Simulation summary

SrB6 (Pm-3m) by vdW-DF-C09 (remark: without LO-TO splitting) → highest phonon wavenumber at q = 0 (without LO–TO splitting) 1286 cm^-1
HfO₂SSn (P4/mmm, no. 123), at 6 GPa by PBEsol → volume 16.1 A^3/atom
ordered Ge₀.₇₅Si₀.₂₅ (P6̄m2, no. 187), -2% uniaxial strain along [0001] by PBE0 → computed minimum direct band gap 1.225 eV
Al₂BInN₄ (Pm, no. 6) by PBEsol → hole conductivity effective mass (directional harmonic mean) 0.757 m_e
B₂CSiZn (Pmn2₁, no. 31), at 3 GPa by PBEsol → mean density of states in a window of roughly ±0.2 eV centred on E_F 0.127 states/eV per atom
Hf₂Se₆Sn (P3̄m1, no. 164) by rev-vdW-DF2 → density 6.894 g/cc, mean NN distance 2.696 angstrom, a 3.774 angstrom, cell length c 18.54 angstrom, ⟨d⟩ from the Sn site to its 6 NNs 2.720 angstrom
LiMnVF6 (P42nm) by MS2 → largest single-site spin moment (m_max) 4.592 μB
InN₃ScY (Imm2, no. 44) by LDA → formation energy from the elements -1.43 eV atom⁻¹
ordered AlSe₀.₅S₀.₅ (R3m, no. 160), +2.4% biaxial strain in the (0001) plane, other dimensions held by PBE+D3(BJ) → mean NN distance 2.408 angstrom, distance from aluminum to the closest atom in its first coordination shell 2.364 angstrom, largest Al–ligand distance in the first coordination shell 2.571 angstrom
1T-CrSe₂ by LDA → net spin moment 0.74 μ_B/atom
SiO2 (Fd-3m), at 1.5 GPa by rev-vdW-DF2 → average electron effective mass 1.26 m_e; vs experiment: SiO2 (amorphous): electron mass = 0.5 m_e (film, tunnelling effective mass, thermally grown thin oxide, Fowler-Nordheim tunnelling)
Ta3Si3CGe5 (P3m1) by PBEsol (remark: doubtful) → cell length c 20.96 angstrom
ordered Sn₀.₂₅Si₁.₇₅GeC (P3m1, no. 156), -0.8% biaxial strain in the (0001) plane by PET-OMat-S (machine-learned potential) → volume 16.2 A^3/atom
ordered In₀.₇₅Ga₀.₂₅As₀.₅Sb₀.₅ (Cm, no. 8) by r2SCAN → a 14.59 angstrom, b 4.401 angstrom, cell length c 7.646 angstrom, density 5.546 g/cc, mean NN distance 2.606 angstrom, conventional-cell β 99.96 deg
half-Heusler BiCoZr, +1.5% uniaxial strain along [110], other dimensions held by B3LYP → computed VBM–CBM gap 1.84 eV
ordered Ga₀.₂₅Al₀.₇₅Sb₀.₅As₀.₅ (Pm, no. 6), +2% uniaxial strain along [010] by PBEsol → elastic strain energy 2.730 meV per atom, uniaxial stress (+ tensile, − compressive) 1.695 GPa